SiO<sub>2</sub>(101) (α-cristobalite, 4.9 OCH<sub>3</sub>/nm²), band of the O-C stretch of CH3 bonded to O (mixed with the Si-O stretch of O bonded to C and Si; 8 modes per cell), A<sub>cell</sub> = 1.6 nm²; rev-vdW-DF2 (remark: not checked against measurements); I<sub>IR</sub> per cell (E ⊥ surface): 520 km/mol